formula  space group  case  functional  remark  result
(001)-oriented In2SnSe4 surface  C2/m  terminated by a half-occupied layer of SnSe2 over In  r2SCAN+rVV10  -  Se surface-atom displacement along the outward normal, referenced to the slab center -0.05 Å; Sn surface-atom displacement along the outward normal, referenced to the slab center -0.22 Å
(02-21)-oriented C8H2Mn2O6 surface  R-3  terminated by a half-occupied layer of O over O, a half-occupied layer of O, C, H, Mn, HO, Mn, HC, O, C, C2O2, 2 C, MnC, C, O, CO, 2 C, 2 C, CO, O, C, MnC, 2 C, C2O2, C, O, HC, Mn, HO, Mn, H, C, 2 O, O, O, 2 O and C  r2SCAN+rVV10  -  O surface-atom displacement along the outward normal, referenced to the slab center 0.35 Å
(001)-oriented Ba2Zn2B6O13 surface  P-1  terminated by O over Zn  r²SCAN  -  O surface-atom displacement along the outward normal, referenced to the slab center 0.05 Å
(100)-oriented YPt2 surface  Fd-3m  terminated by a half-occupied layer of Y over 2 Pt  r²SCAN  -  Y surface-atom displacement along the outward normal, referenced to the slab center -0.24 Å
(112)-oriented BaLa2ZnO5 surface  I4/mcm  terminated by a half-occupied layer of Zn2O2 over O  r²SCAN  -  O surface-atom displacement along the outward normal, referenced to the slab center -0.36 Å; Zn surface-atom displacement along the outward normal, referenced to the slab center -0.31 Å
(010)-oriented Mg2Rh3Zn surface  Cmmm  terminated by MgRh over RhZn  r²SCAN  -  Rh surface-atom displacement along the outward normal, referenced to the slab center -0.17 Å; Mg surface-atom displacement along the outward normal, referenced to the slab center 0.16 Å
(100)-oriented A15 Zr3Sn surface  Pm-3n  terminated by a half-occupied layer of Zr over Zr2Sn  r²SCAN  -  Zr surface-atom displacement along the outward normal, referenced to the slab center -0.12 Å
(201)-oriented Mo2FeB2 surface  P4/mbm  terminated by B over Mo  r²SCAN  -  B surface-atom displacement along the outward normal, referenced to the slab center -0.07 Å
(010)-oriented La2MgZnS5 surface  Cmc21  terminated by S over S  r²SCAN  -  S surface-atom displacement along the outward normal, referenced to the slab center -0.10 Å
SrCu2S2  Pnma  (210) surface, ending in S over S and Sr  r²SCAN  -  S surface-atom displacement along the outward normal, referenced to the slab center 0.32 Å
(100)-oriented ScIn(AsO4)2 surface  I-4m2  terminated by 2 O over ScInAs2O4  r²SCAN  -  O surface-atom displacement along the outward normal, referenced to the slab center -0.01 Å
β-brass (CuZn)  Pm-3m  (111) face, terminated by a half-occupied layer of Cu over Zn  r²SCAN  -  Cu surface-atom displacement along the outward normal, referenced to the slab center -0.38 Å
(0001)-oriented NiNb3S6 surface  P6322  terminated by a half-occupied layer of Ni over 3 S  r²SCAN  -  Ni surface-atom displacement along the outward normal, referenced to the slab center -0.46 Å
(11-20)-oriented SrNi2Al9 surface  P6/mmm  terminated by a half-occupied layer of Al over 2 Al and SrNi2Al3  r²SCAN  -  Al surface-atom displacement along the outward normal, referenced to the slab center 0.08 Å
(010)-oriented Tm3Ir surface  Pnma  terminated by Tm over TmIr  r²SCAN  -  Tm surface-atom displacement along the outward normal, referenced to the slab center -0.12 Å
(110)-oriented Cu2Si surface  Immm  terminated by Cu2Si over Cu2Si  r²SCAN  -  Cu surface-atom displacement along the outward normal, referenced to the slab center -0.07 Å; Si surface-atom displacement along the outward normal, referenced to the slab center -0.05 Å
(110)-oriented MnSc2O4 surface  Fd-3m  terminated by a half-occupied layer of O over a half-occupied layer of Sc, a half-occupied layer of O and MnScO2  r2SCAN+U  -  O surface-atom displacement along the outward normal, referenced to the slab center -0.08 Å
(010)-oriented BaVN2 surface  Cmce  terminated by Ba over N  r²SCAN  -  Ba surface-atom displacement along the outward normal, referenced to the slab center -0.03 Å
BiMnO(AsO4)  P-1  (100) face, terminated by BiO over O  r2SCAN+U  -  Bi surface-atom displacement along the outward normal, referenced to the slab center -0.15 Å; O surface-atom displacement along the outward normal, referenced to the slab center -0.03 Å
(011)-oriented Ba2BiAlS5 surface  Pnma  terminated by BaS over BiS2  r2SCAN+rVV10  -  Ba surface-atom displacement along the outward normal, referenced to the slab center -0.16 Å; S surface-atom displacement along the outward normal, referenced to the slab center -0.07 Å
BiGa2S4  P4/nnc  (101) surface, ending in half a plane of S over half a plane of Ga, half a plane of S, S, Ga, S and Bi  r²SCAN  -  S surface-atom displacement along the outward normal, referenced to the slab center -0.06 Å
(100)-oriented Ba2NdMoO6 surface  P-1  terminated by a half-occupied layer of Nd over O  r2SCAN+U  The ionisation energy lies outside the usual range, so it may be wrong  Nd surface-atom displacement along the outward normal, referenced to the slab center -0.14 Å
La2Sb  I4/mmm  (110) surface, ending in half a plane of La over LaSb  r2SCAN+rVV10  -  La surface-atom displacement along the outward normal, referenced to the slab center -0.15 Å
(010)-oriented Ta3SiTe6 surface  Pnma  terminated by 3 Te over Ta3Si  r2SCAN+rVV10  -  Te surface-atom displacement along the outward normal, referenced to the slab center 0.00 Å